A Ga atom (bonded to 4 O; to 5 O without the defect; 2.43 Å from the defect) at an O vacancy (charge +2; the missing O was bonded to 2 Ga and 1 Zn; nearest metals Zn at 2.1 Å, Ga at 2.4 Å, Zn at 2.9 Å, Ga at 2.9 Å and In at 3.1 Å) in InGaZnO4 in the amorphous phase was studied in DFT (r2SCAN) (remark: such values missed their lab check; a learned potential made the glass), where its gallium-71 quadrupolar coupling C_Q equals -17.4 MHz and its electric field gradient asymmetry parameter equals 0.17. Within r2SCAN + one-dimensional multiphonon theory with HSE06 coupling, an O interstitial in cubic Y2O3 (net spin 1 μB at charge +1 and 0 μB at charge 0) (remark: the host also self-traps holes; from an extrapolated curve; such values missed their lab check badly, and real capture can be far faster) is found to have a σp(T = 300 K) for direct multiphonon capture of a hole at a defect of charge 0 of 6.7e-18 cm². An O atom (bonded to 2 In and 1 Ga at 1.90 to 2.30 Å) in indium gallium oxide (amorphous, 2 In per 1 Ga) (defect-free, quenched sample 7) was studied in HSE06 on r2SCAN geometries (remark: such values missed their lab check; a learned potential made the glass; the sign means little, as η is near 1), where its ¹⁷O quadrupolar coupling constant C_Q equals -3.51 MHz. C on O's site next to Y on Zr's site in HfZrO4 (Pc) (polar orthorhombic phase, Hf and Zr in alternate (001) planes, charge -1, on the O site with 2 Hf at 2.13 to 2.25 Å and 2 Zr at 2.13 to 2.26 Å) was studied in DFT (r2SCAN), where its O Bader charge (one atom, 2.8 Å from the defect center) equals -1.35 e, its Hf Bader charge (one atom, 2.9 Å from the defect center) equals 2.56 e, its O Bader charge (one atom, 2.9 Å from the defect center) equals -1.36 e, its O Bader charge (one atom, 3.0 Å from the defect center) equals -1.33 e, its O Bader charge (one atom, 3.1 Å from the defect center) equals -1.31 e and its O Bader charge (one atom, 3.2 Å from the defect center) equals -1.33 e. A Mg atom (in C5H5Mg; bonded to 5 C, and to 3 O of the surface) of the adsorbed product of the step O-H* + MgCp2 → O-Mg(C5H5)* + CpH on hydroxylated anatase TiO2(001) slab with 4.7 terminally bound OH per nm² of surface (coverage 0.78 per nm²) was studied in PBEsol ΔSCF on r2SCAN+rVV10 geometries (remark: its lab check passed, but had no case like this; the real surface's full reconstruction is left out; its calibration, in a metal, may not carry over; the product may have lower forms), where its binding energy Eb of the magnesium 2p3/2 level with respect to the vacuum level of the surface without adsorbates (calibrated to one measured line) equals 55.34 eV. a shorted capacitor of polar (Pca21) Hf0.5Zr0.5O2 (001) on Ti-ended TiN(111) and under Mo(110) (8 cation planes thick, ordered alloy, rock-salt TiN and bcc Mo strained to fit the film, abrupt single-domain model, polarization counted from cubic fluorite, polarized toward the top interface, at the interface that the polarization points toward) was studied in r2SCAN+rVV10 (remark: not checked against measurements), where its density of atomic contacts across the interface between film-side O and electrode-side Mo equals 11.4 per nm², its minimum d(O–Mo) across the interface (film O, electrode Mo) equals 2.12 Å, its average O(film)–Mo(electrode) bond length equals 2.19 Å, its density of atomic contacts across the interface between film-side Zr and electrode-side Mo equals 13.9 per nm², its minimum d(Zr–Mo) across the interface (film Zr, electrode Mo) equals 2.78 Å and its average Zr(film)–Mo(electrode) bond length equals 3.17 Å. Within ωB97X-D3(BJ), the transition state of the gas-phase abstraction Ti(CH3CH(CH3)O)4 + CH3 → Ti(CH3CH(CH2)O)(CH3CH(CH3)O)3 + CH4 (doublet path) is found to have an imaginary frequency magnitude of 1853 1/cm, a net Hirshfeld charge on the first reactant moiety of 0.02 e and a fragment spin population of reactant 1 of 0.51. the aqueous deprotonation reaction [Au(C2H3N3)(H2O)]⁺ → [Au(C2H3N3)(OH)] + H⁺ (ligand, in any protonation state: 1,2,4-triazole) was studied in DLPNO-CCSD(T)/CBS//B3LYP-D4 plus ωB97M-V/SMD solvation with no outer waters and a literature proton hydration energy (remark: the same calculation in ωB97M-V/SMD missed its lab check; the method's mean absolute error on like measurements is 4.4 log units), where its acid dissociation exponent at 25 °C equals 4.0. Within ωB97M-V/C-PCM//B3LYP-D4, the cleavage of the Si–Br bond in Si(SiH3)3–Br (a cluster model of halogen-etched silicon) by NH3 in aqueous solution (3 further explicit waters, etchant at 1 mol/L, associative path) (remark: this method missed its lab check; no saddle was found, so a constrained structure stands in for it) is found to have a relative free energy of TS2 at 25 °C (Si-Br cleavage, separated reactants taken as zero) of 13.4 kJ mol⁻¹. A Si dangling bond (backed by three Si, a centre of the Pb family) near the interface of SiO2/Si(110) (0.9 Å into the Si from interface 1, total charge 0, reaction: Si• + H2S → Si-SH + H) was studied in RPBE (remark: one path at one site in one model; the bonds that change differ from those named; the released atom ends up bonded, not free; not checked against measurements), where its saddle-point energy relative to the neutral dangling bond and H2S at infinite separation equals 1.69 eV. The band of the bend of OH bonded to Si (the higher in wavenumber of 2 such; one mode per cell) at the reacting site after the step O-HfBr3* + NH3 → O-HfBr2(NH2)* + HBr (earlier: HfBr4 binds at O-H and loses Br as HBr) on low-cristobalite SiO2(101) (single-silanol coverage: 4.9 nm⁻²) (1.6 nm² cell) was studied in DFT (PBEsol) (remark: not checked against measurements; another conformer than in r2SCAN+rVV10; the product may have lower forms), where its infrared band strength per cell for out-of-plane polarisation equals 13 km/mol. Within hybrid DFT (HSE06), an O vacancy with added H near the interface of monoclinic HfO2(001) on amorphous SiO2 (2.0 Å into the amorphous SiO2 from interface 1) (remark: one site in one model; the passivant doesn't stay bonded at the defect; includes a wider rearrangement of the stack; not checked against measurements) is found to have an energy released on binding a free H atom, with the defect in charge state +2 both before and after of 0.49 eV and a binding energy (positive if bound) relative to a free H atom (Fermi level at the VBM of monoclinic HfO2) of 5.41 eV. Within hybrid DFT (HSE06), La on Al's site next to Zr on Al's site in alpha-Al2O3 (R-3c) (charge +2, spin 1/2, about C1 symmetry, nucleus: La with 11 O at 2.13 to 3.07 Å, part of the defect, 4.13 Å from the atom with the most spin) (remark: the isotropic part lacks core polarization) is found to have a ¹³⁹La isotropic hyperfine coupling constant of 44.5 MHz and an anisotropic ¹³⁹La hyperfine coupling constant b (A∥ = a + 2b) of 48.0 MHz. Within r2SCAN+rVV10, the reaction Ge-Se + HBr → Ge-Br + H-Se of one molecule with one Ge-Se bond in amorphous GeSe2 (at one 2.36 Å bond picked as typical, with the attacked Ge bonded to 4 Se, and the leaving Se to 2 Ge at an angle of 102° to the bond) (remark: a learned potential made the glass) is found to have a zero-point shift in the energy of the molecular precursor state at the bond (free gas and empty glass as reference) of 0.03 eV, a ZPE correction to the barrier measured from the separated reactants (free gas and empty glass) of 0.00 eV and a change in zero-point energy on reaction (from the free molecule and the empty glass) of 0.05 eV. Within rev-vdW-DF2, the reaction ZrF2* + H* → ZrF* + HF* on Al-terminated D023-ZrAl3(110) (remark: the saddle is only one stage's, and another may be higher; DFT didn't follow the whole path) is found to have a length of the breaking Zr-F bond in the transition state of 2.24 Å, a r(F···H) of the newly forming bond in the transition structure of 1.14 Å, an absolute value of the transition-state imaginary frequency, frozen slab of 812 1/cm, a total net Bader charge of the adsorbed species in the TS geometry of 0.34 e and a ZPE correction to Ea,fwd of -0.06 eV. Within ωB97M-V/C-PCM//B3LYP-D4, the Si–Cl bond-breaking reaction of Si(SiH3)3–Cl, a cluster model for Si following halogen-based etching, with OH⁻(aq) (no further explicit waters, etchant at 1 mol/L, direct path with no adduct) (remark: this method missed its lab check; rough, as its top isn't a saddle; with so few waters the barrier may be far off) is found to have an activation free energy at 25 °C (largest rise from the reactants or any earlier minimum) of 21.5 kJ mol⁻¹ and a log10 of the pseudo-first-order Eyring rate constant per bond in s⁻¹ at 25 °C and 1 mol/L etchant of 9.0. Within RPBE//rev-vdW-DF2, the reaction HCOOH* + F* → HCOO* + HF* on Ru(0001) precovered with 11.8 F per nm² (1.02 nm² cell) (remark: only an estimate, as no saddle converged) is found to have an activation energy Ea (reference: reactants adsorbed separately) of 1.41 eV. out-diffusion of fluorine at the (111) face of molybdenum (1.9 F atoms/nm², from its most stable site up to 2.15 Å deep to that on the surface) was studied in RPBE on rescaled rev-vdW-DF2 geometries (remark: not checked against measurements), where its overall activation barrier Ea (not ZPE-corrected) equals 0.65 eV. Within r2SCAN on HSE06 geometries, Cl on the C site adjacent to C on the Si site in 4H-SiC (4H polytype, charge 0, spin 1/2, on the hexagonal site of C and the quasi-cubic site of Si, about Cs symmetry, nucleus: C with 4 Si at 1.83 to 1.89 Å, 1.83 Å from the atom with the most spin) is found to have a spin density integrated over the atom's Voronoi cell of 0.028 electrons. Within DFT (r2SCAN), N_O in amorphous Ga-Zn oxide (Ga:Zn = 1:1) (at an O site originally bonded to Ga at 1.85 Å, Ga at 1.89 Å, Zn at 1.97 Å) (remark: a learned potential made the glass; not checked against measurements, and a related check on crystals missed; the RPA puts such levels lower in energy; one site in one model; includes a lasting rearrangement of the glass) is found to have a transition level ε(+1/-1) measured down from the CBM of 1.43 eV. Within LAK ΔSCF on r2SCAN geometries, an added O atom (bonded to 1 Si at 1.58 Å and 1 Ti at 1.84 Å with an angle of 134°; 1.8 Å into the amorphous SiO2 from the electrode's outer plane) at interstitial O (1.8 Å into the amorphous SiO2 from the electrode's outer plane) in a stack of TiN(001)/a-SiO2/TiN(001) stack with 1.7 extra O atoms per nm² (remark: atoms' shifts narrowly missed their lab check; one small model of the interface; the oxide's binding energies are probably too high) is found to have an O 1s BE (vs. EF, calibrated to one measured line) of 530.63 eV. the first transition state in aqueous cleavage of the Si-C bond of Si(OH)3-CH3 (cluster model of a low-k organosilicate) by HF (no further explicit waters, etchant at 1 mol/L, associative path; at this point: Si-F forms and H transfer) was studied in ωB97M-V/SMD//B3LYP-D4, where its bond order (Wiberg) of the Si–C linkage to the departing fragment equals 0.83, its q_IAO(central Si) equals 1.85 e, its leaving C atom charge (IAO) equals -0.93 e and its Wiberg bond index of the forming Si–F bond equals 0.20. Fe on the Ga site adjacent to Ca on the Ga site in Ga1 N1 (charge -1, spin 5/2, about Cs symmetry, nucleus: N with 1 Fe at 1.89 Å, 2 Ga at 1.89 to 1.90 Å and 1 Ca at 2.23 Å, 1.89 Å from the atom with the most spin) was studied in hybrid DFT (HSE06), where its ¹⁴N A-tensor eigenvalue of smallest magnitude equals 4.44 MHz, its intermediate-magnitude principal value of the ¹⁴N hyperfine tensor equals 6.60 MHz, its largest-magnitude principal value of the ¹⁴N hyperfine tensor equals 7.70 MHz and its part of the ¹⁴N hyperfine constant a_iso due to core-electron spin polarization equals -2.33 MHz. Within HSE06 on r2SCAN geometries, a Zn atom (neighbours O at 1.90, 2.00, 2.05 and 2.16 Å; nearest metal Zn at 2.78 Å; 5.09 Å from the defect) at an O vacancy holding one H (charge 0; as H on metal; the missing O was bonded to 1 Ga and 3 Zn; nearest metals Ga at 2.0 Å, Zn at 2.0 Å, Zn at 2.3 Å, Zn at 2.4 Å and Ga at 3.6 Å) in gallium zinc oxide (amorphous, 1 Ga per 2 Zn) (remark: not checked against measurements; a learned potential made the glass; the isotropic part lacks core polarization; this form is never the stable one in HSE06) is found to have an isotropic value of the ⁶⁷Zn hyperfine A tensor of 7.3 MHz, a principal ⁶⁷Zn HFCC (smallest in magnitude) of 7.0 MHz, a ⁶⁷Zn hyperfine tensor eigenvalue of second-largest magnitude of 7.1 MHz and a largest-magnitude principal value of the ⁶⁷Zn hyperfine tensor of 7.7 MHz. Within DFT (r2SCAN), a N interstitial adjacent to a N interstitial in Al1 N1 (charge -1, C1 symmetry, atom: one of the defect's two N, with 1 N and 3 Al as neighbours) (remark: the defect has a further local mode, which wasn't calculated) is found to have a largest principal self-force constant with all other atoms frozen of 49.6 eV/Å², a self-force constant along the middle principal axis with the rest of the lattice frozen of 28.2 eV/Å² and a self-force constant along the softest principal axis with the rest of the lattice frozen of 14.0 eV/Å². the gas-phase dissociative ionization e⁻ + AlMe2(OPh) → AlMe2 + OPh⁺ + 2 e⁻ was studied in CCSD(T)//ωB97X-D3(BJ) (remark: not checked against measurements), where its thermodynamic threshold (T = 0 K) equals 13.01 eV. Within r2SCAN+rVV10//rev-vdW-DF2, TiCl adsorbed on the Al(CH3)-precovered Al-terminated Al3Ti(110) surface (5.7 Al(CH3)/nm²) (1.4 nm² cell) (remark: the same calculation in rev-vdW-DF2 missed its lab check on clean surfaces; the layer has a lower arrangement that the search missed; the search may have missed a lower arrangement of the layer) is found to have a formation energy E_f with respect to solid titanium and gaseous HCl and H2 of -2.18 eV and an adsorption energy relative to that on the clean surface (positive = destabilized) of -0.26 eV. Within DFT (r2SCAN), copper segregated at the W(001)∥TiN(001) coincidence interface (one solute atom per 0.80 nm², matched at 8:9 surface cells, rotated by 45°, TiN strained by -0.2% and -0.2%) (remark: not checked against measurements; an idealized interface, with no sites tried inside the TiN) is found to have a free-surface segregation energy of a solute from a substitutional site in bulk W to the W fracture surface (negative if bound) of -2.61 eV. Within rev-vdW-DF2 with HSE06 band edges, La on the In site in cubic Al3 In1 P4 (P-43m) (an ordered alloy, with the pure elements as reservoirs) (remark: not checked against measurements) is found to have an E_form (EF at midgap) of -0.12 eV and a stable charge state q at midgap EF of 0.00 e. Within hybrid DFT (HSE06), H in an interstitial position adjacent to a Se monovacancy in 2H-WSe2 (2H polytype, at the measured lattice, charge 0, Cs symmetry) is found to have a mean H–W distance (defect H to 2 W neighbours) of 1.905 Å. Within HSE06 on r2SCAN geometries, a Zn atom (bonded to 4 O; 2.52 Å from the defect) at interstitial H (charge +1; as a hydroxyl; nearest metals Ga at 2.3 Å, Zn at 2.5 Å, In at 2.6 Å, Ga at 3.0 Å and In at 3.2 Å) in amorphous In-Ga-Zn-O (In:Ga:Zn = 2:3:1) (remark: such values missed their lab check; a learned potential made the glass) is found to have a zinc-67 quadrupolar coupling C_Q of 17.0 MHz. Within DFT (r2SCAN), a free-standing 0.48 nm diameter [110] nanowire of W2N (I41/amd) (9 atoms per repeat, as W6N3, 300 K, current along the wire, by projection on atomic spheres) (remark: partly reconstructed from the ideal cut; magnetic here, unlike the bulk, perhaps spuriously; functionals differ widely on its moments; another spin state competes) is found to have a proportion of the total ballistic conductance G_bal on atoms with reduced coordination of 83.0 %.